With PW91, we obtain for a sheet of arsenic(III) iodide a conduction band minimum below the vacuum level of 3.92 eV.
Calculations on CdCl2-type cobalt(II) chloride (+1.6% strain along the [11-20] axis, no transverse cell relaxation) with LDA (VWN) yield a net magnetic moment μ of 1.00 μB per atom.
With MACE-MPA-0 (machine-learned potential), we obtain for O6RuSr2Ti in No. 123 (shear strain of +3% between the [100] and [001] directions) a ΔE vs. the undeformed cell of 2.461 meV atom⁻¹ and a stress in shear of 2.127 GPa.
With MACE-MPA-0 (machine-learned potential), we obtain for GaSnSr in No. 194 a formation energy per atom of -0.56 eV per atom.
With PBE+D3(BJ), we obtain for Al4N3P in P-6m2 a D_calc of 2.185 g/cm³, an average nearest-neighbor distance ⟨dNN⟩ of 1.952 angstrom, a length of lattice vector a of 3.380 angstrom, a c-axis lattice parameter of 13.89 angstrom and an average nearest-neighbor distance at the 3-coordinate Al site of 1.952 angstrom.
Calculations on Co3PtSi4 in No. 38 (biaxially strained by +0.5% in the (010) plane) with PBE yield a density of states within about 0.2 eV of the Fermi energy of 0.468 states/eV per atom, a spin polarization P close to the Fermi level of -35.91 % and a maximum site-projected spin moment of 0.592 Bohr magnetons.
With PBE, we obtain for Mn2PI in Cm (remark: doubtful) a hole effective mass mh* harmonically averaged over directions of 0.519 m0.
Calculations on AlAs2B3N2 in No. 25 with LDA yield a mean atomic volume of 13.0 Å³ per atom.
Calculations on Al2NiRu in No. 139 with PBEsol yield a computed band-gap energy of 0.00 eV.
With SevenNet-l3i5 (machine-learned potential), we obtain for Ba2O6TiZr in No. 123 (+1.6% strain along the [110] axis, no transverse cell relaxation) a ΔE vs. the undeformed cell of 3.085 meV atom⁻¹ and a σ_uniaxial (tensile > 0) of 4.257 GPa.
Calculations on As3B2Ga in No. 44 ((001) biaxial strain, ε∥ = +1%, ε⊥ = 0) with PBE yield a frequency of the lowest Γ-point optical mode (negative values denote imaginary frequencies) of 98.47 cm-1.
With PBE+U, we obtain for Ca2CrNbO6 in P21/m a net magnetic moment μ of 0.00 μB per atom.
With r2SCAN+rVV10, we obtain for BiInO2Te in No. 107 a density of states within about 0.2 eV of the Fermi energy of 0.185 states/eV per atom.
Calculations on Pt2Rh in No. 71 with LDA (VWN) yield a density of states within about 0.2 eV of the Fermi energy of 1.979 states/eV per atom and a mean Fermi velocity ⟨vF⟩ of 3.463 10⁵ m/s.
With CHGNet 0.3.0 (machine-learned potential), we obtain for Li3O16Ti8 in No. 115 (uniaxially strained by +1.5% along [001]) a mean atomic volume of 11.3 Å³ per atom.
With PBEsol, we obtain for SbTe4 in No. 124 (biaxially strained by +2.4% in the (001) plane) a mean in-plane stress (negative in compression) of 2.334 GPa.